With HISS, we obtain for tetragonal CoNiCu(110) surface [P4mm] (6.9 Å thick film) a work function of 4.19 eV. With GGA-PBEsol, we obtain for a thin (100)-oriented layer of Ir₃Ni (t ≈ 8 Å, outermost Ir atoms replaced with Ru) a work function of 5.12 eV. Calculations on orthorhombic SmRhO₃(001) surface [Pnma] (5.3 Å thick film) with GGA-PBEsol yield a work function of 4.30 eV. With HSE, we obtain for rhombohedral Pt₄Ag(101̄1) surface [R3̄m] (4.8 Å thick film) a work function of 5.67 eV. Calculations on a thin (101̄0)-oriented layer of Mo₂GaC (t ≈ 8 Å, outermost Ga atoms replaced with Sn) with vdW-DF3-opt1 yield a work function of 4.47 eV. Calculations on a sheet of HfNbS2Te2 [P2/m] (2 layers) with LDA yield a work function of 4.99 eV. Calculations on a thin (010)-oriented layer of SrAg₂In₅ (thickness ≈ 12 Å, indices referred to the ordered cell, Ga substituted for the outermost In) with HSE yield a work function of 4.15 eV. Calculations on cubic Ta₂Co₆B(111) surface [Fm3̄m] (16.9 Å thick film) with GGA-PBEsol yield a work function of 5.22 eV. Calculations on orthorhombic ordered W₀.₅Mo₀.₅Ge₂(010) surface [Cmmm] (8.2 Å thick film) with LDA yield a work function of 4.59 eV. With r²SCAN, we obtain for the neutral point defect Vac_S (site 1 of 3) in a sheet of ordered VSnS₁.₅Se₂.₅ (periodic cell with 36 atoms) (remark: doubtful) a work function of 5.68 eV. Calculations on monoclinic Sr₂GaSbP(100) surface [P2₁/m] (7.0 Å thick film) with r²SCAN+SOC (remark: doubtful) yield a work function of 2.79 eV. With HSE, we obtain for a thin (010)-oriented layer of Sr₃Al₂Ge₂ (~7 Å thick) (remark: doubtful: this k-mesh is coarse for a metal) a work function of 3.26 eV.